Simulation summary

compound & case & theory & remark & free-surface segregation energy from its most stable form, off the lattice sites beside an empty Cu site, in bulk CuAl2 (negative if bound) (solute on the CuAl2 fracture surface) [eV] \\
\hline
Cl-for-Cu substitution at the coincidence-site-lattice interface of θ-CuAl$_2$(001) (Al-terminated) and TaN(0001) (WC-type, Ta-terminated) & A = 1.08 nm² per solute, coincidence lattice of 3:15 surface meshes, azimuthal rotation 15°, TaN strained by 0.1% and -3.7% & r²SCAN & not checked against measurements; an idealized interface, with no sites tried inside the TaN; a lower, rearranged form isn't counted; may depend strongly on the coverage; the host has moments that may be an artifact; the conductor would break within itself first; the fracture surfaces are metastable & -3.74 \\